DFT results

crystal & symmetry & theory & absorption threshold for vertical transitions at α = 1 μm⁻¹ [eV] & calculated excess of the optical onset over the energy gap [eV] & absorption threshold for vertical transitions at α = 10 μm⁻¹ [eV] & α at 589 nm (direct transitions only) [per μm] & ideal PCE at 0.5 μm absorber thickness (direct transitions only) [%] \\
\hline
HLiMnO$_{7}$P$_{2}$ & P$\bar{1}$, #2 & r2SCAN+U shifted to the HSE06 gap & 6.37 & 0.92 & 8.31 & 0.00 & 0.0 \\